Formula & Space group & Case & Method & Result \\
\hline
LaMg8Al4 & I4/mmm & (112) surface & r2SCAN & work function 3.62 eV \\
HfPtSn & F-43m & - & at 0 K, r2SCAN+rVV10 & maximum clamped Pockels coefficient r^S 0.55 pm/V; max. n³r^S 30.5 pm/V; clamped (n³r/ε)_max with ε along the field 1.65 pm/V \\